Computed values

With r²SCAN+rVV10, we obtain for 6-atom Au cluster on clean Si(100), p(2×2) asymmetric-dimer reconstruction (energetically best mounded or standing shape) a shortest Au-Au distance within the cluster of 2.68 Å, a shortest distance to a surface Si atom of 2.29 Å, a net Bader charge on the cluster of -2.61 e, a net Hirshfeld spin moment on the cluster of 0.0 μB and an adhesion energy against the free cluster frozen in this shape (positive if bound) of 11.89 eV.

Calculations on Sn at the Σ5 (310)[001] symmetric tilt grain boundary in fcc Au (one solute atom per 0.54 nm²) with RPBE (remark: the same calculation in r2SCAN missed its lab check) yield a segregation energy from a substitutional site in bulk Au (negative if bound) (most stable site) of -0.52 eV.

Calculations on the reaction O-H* + O-WF5* → (O)2WF4* + HF (later ligand exchange; following O-H* + WF6 → O-WF5* + HF; the grafted W is bonded to one O and one OH of the surface) on OH-covered a-InGaZnO4 with 6.9 OH nm⁻² (slab model with a 1.16 nm² lateral cell) with transition-state theory on rev-vdW-DF2//r²SCAN+rVV10 (remark: r2SCAN+rVV10 missed its lab check on barriers; one patch of a glass that a learned potential made) yield a log10 of the rate constant of crossing the barrier in s⁻¹ (100 °C) of 3.4, a log10 of the rate constant of crossing the barrier in s⁻¹ (200 °C) of 5.4, a log10 of the rate constant of crossing the barrier in s⁻¹ (300 °C) of 6.7 and a log10 of the rate constant of crossing the barrier in s⁻¹ (400 °C) of 7.7.

With r2SCAN, we obtain for O at the bcc Mo Σ11 (113)[1-10] symmetric tilt boundary (area per solute atom of 0.99 nm²) (remark: this method missed its lab check) a segregation energy from an interstitial site in bulk Mo (negative if bound) (most stable site) of -2.50 eV.

With rev-vdW-DF2, we obtain for the Ag_Cu defect 1.2 Å below the Cu(110) surface (remark: this method missed its lab check on pure metals) a substitution energy (Ag taken from solid Ag, Cu returned to solid Cu) of 0.25 eV and a segregation energy (from the like site 3.7 Å deep, negative if this site is favored) of -0.17 eV.

With binary-encounter-Bethe (BEB) theory on Hartree-Fock orbitals with an ωB97M-V threshold, we obtain for gaseous Rh(acac) (name: (acetylacetonato)rhodium) (remark: not checked against measurements; Hartree-Fock's electronic state may differ from DFT's; a ground state's spin is unsure; spin-contaminated) a total electron-impact ionization cross section at 8 eV of 0.202 Å², a total electron-impact ionization cross section at 10 eV of 0.779 Å², a total electron-impact ionization cross section at 12 eV of 1.81 Å², a total electron-impact ionization cross section at 15 eV of 3.63 Å², a total electron-impact ionization cross section at 20 eV of 7.63 Å² and a total electron-impact ionization cross section at 30 eV of 13.7 Å².

With r2SCAN, we obtain for an O atom (bonded to 3 In; 3.20 Å from the defect) at interstitial H (charge -1; as H on metal; nearest metals In at 1.8 Å, In at 2.3 Å, Zn at 2.4 Å, Zn at 3.0 Å and Zn at 3.1 Å) in a-InGaZnO (In:Ga:Zn = 2:1:1) (remark: not checked against measurements; a learned potential made the glass; usually not the lowest form at this charge; without the cell's charged background, about 0.2 eV higher per unit of positive charge; with the core hole its sign may differ) an initial-state O 1s binding-energy shift (relative to its element's mean in the defect-free film) of -0.45 eV and an initial-state O 1s binding-energy shift (relative to the same atom without the defect) of 0.01 eV.

Calculations on Os3Sn7 [Im-3m] (r²SCAN geometry) with LAK yield a mean Fermi velocity of 3.10 ×10⁵ m/s.

Calculations on the cadmium–tellurium neutral-atom pair in isolation (energies in the center-of-mass system, classical scattering by the repulsive branch of the lowest state identified) with scalar-relativistic CCSD(T) (remark: not checked against measurements; less sure, as one determinant describes the pair poorly) yield a momentum-transfer cross section (at 300 eV) of 3.59 Å² and a momentum-transfer cross section (at 1000 eV) of 2.05 Å².

Calculations on Mn on Ge's site in diamond-cubic Ge [Fd-3m] (with the pure elements as reservoirs) with r²SCAN with HSE06 band edges (remark: an unsure finite-size correction; not checked against measurements) yield a formation energy with Fermi level in mid gap of 0.93 eV and a most stable charge with Fermi level in mid gap of -1 e.

With transition-state theory on r²SCAN+rVV10, we obtain for the reaction NH2* + toluidine → C7H8N* + NH3 (toluidine = p-toluidine) on amorphous Si3N4 with 4.3 NH2 and 4.3 NH per nm² (1.16 nm² cell, gas at 10 Pa) (remark: this method missed its lab check on sticking probabilities; crowded by its periodic images; its edge-sharing tetrahedra may be unusually reactive; one patch of a glass that a learned potential made; the slab has a lower form; with estimated vibrations) a log10 of the net rate per site in s⁻¹, ignoring competing reactions (150 °C) of -13.8, a log10 of the net rate per site in s⁻¹, ignoring competing reactions (250 °C) of -11.5, a log10 of the net rate per site in s⁻¹, ignoring competing reactions (350 °C) of -9.9 and a log10 of the net rate per site in s⁻¹, ignoring competing reactions (450 °C) of -8.8.

Calculations on SiHCl2(a) → SiHCl(a) + Cl(a) on the Si-terminated (10-12) face of NbSi2 with harmonic transition-state theory on rev-vdW-DF2 (remark: this method missed its lab check on barriers) yield a log10 of the forward rate constant in s⁻¹ (200 °C) of 11.5, a log10 of the forward rate constant in s⁻¹ (300 °C) of 11.6, a log10 of the forward rate constant in s⁻¹ (400 °C) of 11.7 and a log10 of the backward rate constant in s⁻¹ (300 °C, per site at unit coverages) of 5.6.

Calculations on a 5-atom Rh cluster on the bare m-HfO2(-111) surface (non-reacted adsorption configuration) with PBEsol (remark: the same calculation in r2SCAN+rVV10 missed its lab check) yield an energy of the heaped or upright form less the flat-lying form of -1.47 eV.

Calculations on a Zn atom (bonded to 3 O; to 4 O without the defect; 2.66 Å from the defect) at an O vacancy (charge +2; the missing O was bonded to 1 In and 3 Zn; nearest metals Zn at 1.8 Å, Zn at 2.7 Å, In at 3.1 Å, Zn at 3.5 Å and Ga at 3.6 Å) in a-InGaZnO (In:Ga:Zn = 2:1:2) with HSE06 on r²SCAN geometries (remark: such values missed their lab check; a learned potential made the glass; includes a lasting rearrangement of the glass) yield a quadrupole coupling C_Q of ⁶⁷Zn of 48.5 MHz.

With one-shot HSE06 on r²SCAN+rVV10 orbitals and geometries, we obtain for a free-standing SnO2(100) thin film (rutile, P42/mnm, 2 cation layers) (no adsorbates) (remark: not checked against measurements; a one-shot gap may be too wide; the k-mesh can miss a band edge) an electron affinity (from the bulk band edge, mean of both faces) of 6.20 eV.

With HSE06, we obtain for an adatom of S on the S face on free-standing monolayer MoSSe (Janus 2H) (remark: such values missed their lab check) a transition level above valence band (+1/0) of -0.22 eV, a transition level below conduction band (+1/0) of 2.33 eV and a transition level relative to the vacuum level (+1/0) of -6.29 eV.